formula; symmetry; case; theory; specific surface energy [J/m2]
Sc3In5O12; Ia-3d; (110) surface plane; DFT (r2SCAN); 0.71
La3BiO6; P21/c; (30-2) surface plane; DFT (r2SCAN); 0.58
C15 HfW2; Fd-3m; (100) surface plane; DFT (r2SCAN); 3.48
BaGa4O7; C2/c; (100) surface plane; DFT (r2SCAN); 1.10